Calculated properties

Q: What does r2SCAN+rVV10 with HSE06 band edges give for Cu(001) in contact with Al2O3(0001) (corundum type)?
A: The electron Schottky barrier is 4.88 eV.
In the lab, Cu on Al2O3 (amorphous) shows a Schottky barrier for electrons of 3.6 eV (ALD film on (100) Si, not crystallized, internal photoemission).

Task: estimate the r2SCAN+rVV10 with HSE06 band edges result for Pa-3 PdSb2(100) on P42/mnm ZnF2(110) (remark: this method failed a lab check: a barrier's change between two metals on one substrate).
Answer: electron Schottky barrier 2.03 eV and hole Schottky barrier 4.12 eV

Q: What does r2SCAN+rVV10 with HSE06 band edges give for the Na(110)/CuAlSe2(101) interface (remark: this method failed a lab check: a barrier's change between two metals on one substrate)?
A: The electron Schottky barrier is 0.481 eV and the hole Schottky barrier is 1.83 eV.

Q: What does r2SCAN+rVV10 give for the VIr3(100)/NdSe(100) interface?
A: The work per unit area to separate the interface into two free surfaces is 2.73 J m⁻², the minimum interfacial distance is 2.87 Å and the work function of VIr3 minus that of NdSe is 2.56 eV.

Q: What does r2SCAN+rVV10 with HSE06 band edges give for the Ag(111)/Ga2Te5(100) interface, fit 3 (remark: this method failed a lab check: a barrier's change between two metals on one substrate)?
A: The electron Schottky barrier is 1.19 eV and the hole Schottky barrier is 0.306 eV.

Q: What does r2SCAN+rVV10 with HSE06 band edges give for P4/nmm Ba2OTe(001) on Fm-3m Rb2SnCl6(111), fit 2?
A: The VBO (Ba2OTe relative to Rb2SnCl6) is 3.19 eV and the CBO (Ba2OTe relative to Rb2SnCl6) is 1.83 eV.

Q: What does r2SCAN+rVV10 give for the NaRhO2(0001)/CaSO4(001) interface?
A: The work per unit area to separate the interface into two free surfaces is 0.250 J m⁻², the minimum interfacial distance is 2.30 Å and the dipole-induced potential shift at the interface is 0.511 eV.

Q: What does r2SCAN+rVV10 with HSE06 band edges give for the rock-salt NbN(100)/ZnO(10-10) interface (remark: this method failed a lab check: a barrier's change between two metals on one substrate)?
A: The electron Schottky barrier is -0.220 eV and the hole Schottky barrier is 2.74 eV.

Q: What does r2SCAN+rVV10 give for the FePt(001)/KNiF3(100) interface?
A: The minimum interfacial distance is 2.08 Å and the dipole-induced potential shift at the interface is 0.356 eV.

Task: estimate the r2SCAN+rVV10 result for the AgCoO2(0001)/NdGaO3(110) interface.
Answer: work per unit area to separate the interface into two free surfaces 1.80 J m⁻², minimum interfacial distance 2.09 Å and dipole-induced potential shift at the interface 0.201 eV

Q: What does r2SCAN+rVV10 give for the NiS(02-21)/LiZnP(110) interface (remark: this method failed a lab check: work of separation)?
A: The work per unit area to separate the interface into two free surfaces is 1.10 J m⁻².

Task: estimate the r2SCAN+rVV10 with HSE06 band edges result for MoTe2 on Bi2Te2Se (remark: unreliable, as it has next to no gap).
Answer: CBO (MoTe2 relative to Bi2Te2Se) 1.21 eV

Task: estimate the r2SCAN+rVV10 with HSE06 band edges result for P42/mmc PtS(101) on P63/mmc InSe(0001).
Answer: VBO (PtS relative to InSe) -0.188 eV and CBO (PtS relative to InSe) 0.257 eV

Task: estimate the r2SCAN+rVV10 result for the SrO(100)/SrMoO4(001) interface.
Answer: work per unit area to separate the interface into two free surfaces 0.771 J m⁻², minimum interfacial distance 2.49 Å and dipole-induced potential shift at the interface -1.32 eV

Q: What does r2SCAN meta-GGA give for the interface between Mo and CdS(10-10)?
A: The interfacial energy is 0.858 J m⁻².

Q: What does r2SCAN+rVV10 give for the ErMg(110)/CeO2(110) interface (remark: this method failed a lab check: work of separation)?
A: The work per unit area to separate the interface into two free surfaces is 2.89 J m⁻².

Q: What does r2SCAN+rVV10 give for P63/mmc Ti(0001) on R-3m Sb(0001)?
A: The work per unit area to separate the interface into two free surfaces is 1.99 J m⁻², the minimum interfacial distance is 2.57 Å and the work function of Ti minus that of Sb is 0.497 eV.

Task: estimate the DFT (PBEsol) result for Sc3Ga4 (space group Immm).
Answer: mass per unit volume 5.40 g/cm3, decomposition energy ΔEd (compound minus competing phases) 30 meV atom⁻¹ and total density of states (TDOS) at EF 0.90 per eV per atom

Q: What does r2SCAN+rVV10 give for Fm-3m HoAs(100) on Fm-3m Cu(100), fit 2?
A: The work per unit area to separate the interface into two free surfaces is 1.84 J m⁻², the minimum interfacial distance is 2.41 Å and the work function of HoAs minus that of Cu is -0.580 eV.

Q: What does r2SCAN+rVV10 with HSE06 band edges give for K2PdCl6(111)/hexagonal MoTe2(0001)?
A: The VBO (K2PdCl6 relative to MoTe2) is -1.61 eV and the CBO (K2PdCl6 relative to MoTe2) is -0.679 eV.

Q: What does r2SCAN+rVV10 with HSE06 band edges give for the ZrN(100)/AlF3(10-14) interface (remark: this method failed a lab check: a barrier's change between two metals on one substrate)?
A: The electron Schottky barrier is 2.29 eV and the hole Schottky barrier is 8.45 eV.

Q: What does r2SCAN+rVV10 with HSE06 band edges give for the TiAl(001)/Lu2O3(100) interface (remark: this method failed a lab check: a barrier's change between two metals on one substrate)?
A: The electron Schottky barrier is 2.15 eV and the hole Schottky barrier is 3.56 eV.

Task: estimate the r2SCAN+rVV10 result for the rhombohedral BaTiO3(11-20)/CuInS2(110) interface.
Answer: work per unit area to separate the interface into two free surfaces 1.21 J m⁻², minimum interfacial distance 2.24 Å and dipole-induced potential shift at the interface -1.12 eV

Task: estimate the r2SCAN+rVV10 result for the AlAs(100)/BaSnO3(100) interface, fit 3.
Answer: work per unit area to separate the interface into two free surfaces 2.24 J m⁻², minimum interfacial distance 1.82 Å and dipole-induced potential shift at the interface 1.68 eV

Q: What does r2SCAN+rVV10 give for the Pt(110)–ZrSe3 monolayer interface (remark: the sheet didn't stay whole)?
A: The Wad (unrelaxed) is 2.21 J m⁻², the interlayer distance is 2.40 Å, the contact work function is 5.61 eV and the change in vacuum level upon adsorption of the 2D material is -0.617 eV.

Task: estimate the r2SCAN+rVV10 result for P-3m1 MgCl2(0001) on Fm-3m SrO(100).
Answer: work per unit area to separate the interface into two free surfaces 0.234 J m⁻², minimum interfacial distance 3.31 Å and dipole-induced potential shift at the interface -0.232 eV

Task: estimate the r2SCAN meta-GGA result for MnNi3Ge2 (space group P2_1/m).
Answer: max. atomic moment 3.62 μ_B, saturation magnetic polarisation Js 0.00 T, magnitude of the spin polarisation P at the Fermi energy 0.00 % and E(lowest non-FM order) − E(FM) -9 meV per magnetic atom

Q: What does r2SCAN+rVV10 with HSE06 band edges give for rhombohedral CuAlO2(11-20)/In2Si2O7(110)?
A: The VBO (CuAlO2 relative to In2Si2O7) is 2.66 eV and the CBO (CuAlO2 relative to In2Si2O7) is 1.38 eV.

Q: What does r2SCAN+rVV10 give for 6H SiC(10-10) on P21/c Ba2Bi2O5(100)?
A: The minimum interfacial distance is 1.46 Å.

Q: What does HSE06 + SOC give for the Hg0.5Mg0.5Se0.9375Te0.0625/In0.375Al0.625As0.1875Sb0.8125 interface, (110) orientation, at the in-plane lattice constant of InAs (remark: this method failed a lab check: barrier for electrons)?
A: The CBO (In0.375Al0.625As0.1875Sb0.8125 relative to Hg0.5Mg0.5Se0.9375Te0.0625) is 0.968 eV.

Q: What does r2SCAN+rVV10 give for the Sm2O2Te(101)/Si(111) interface?
A: The minimum interfacial distance is 1.71 Å.

Q: What does r2SCAN+rVV10 with HSE06 band edges give for P-3m1 ZrTe2(0001) on I4/mmm Sr4As2O(001) (remark: this method failed a lab check: a barrier's change between two metals on one substrate)?
A: The electron Schottky barrier is 1.63 eV and the hole Schottky barrier is 0.120 eV.